Computed values

crystal, symmetry, case, functional, remark, work function φ [eV]
CaS2O6, -, "Na substitutional on Ca in a sheet, 1 in 4", MS1, -, 8.1
Au4Ag3Al, P4/mmm, "(110)-oriented surface, 8.4 Å film", HSE06, doubtful, 4.5
Mg3La3PdIn2, P-62m, "(10-10)-oriented surface, 19.8 Å film", HSE06, -, 3.0
PdZn3, Pm-3m, "(111)-oriented surface, 6.6 Å film", OFR2, -, 4.7
Pt2AuZn7, P3m1, "(11-20)-oriented surface, 6.4 Å film", HSE06, -, 4.4
WCuAl, P3112, "(11-20)-oriented surface, 8.8 Å film", HSE06, -, 4.4
MoMnIrSi, F-43m, "(110)-oriented surface, 6.3 Å film", TM, doubtful, 4.6
La3Bi7, Cmmm, "(010)-oriented surface, 13.1 Å film", r²SCAN+SOC, -, 3.6
TiCo3, R-3m, "(0001) surface, 18.4 Å film", r2SCAN, doubtful, 4.8
UV2O6, P-31m, "(11-20)-oriented surface, 7.4 Å film", PBEsol, doubtful, 4.4
CaLaS2, -, "slab model of the (110) surface, about 12 Å thick ({100} on the underlying cubic axes), with Pb for the outermost Ca", MS0, -, 1.9
Ca2GaAl2, C2/m, "(010)-oriented surface, 4.5 Å film", HSE03, -, 3.2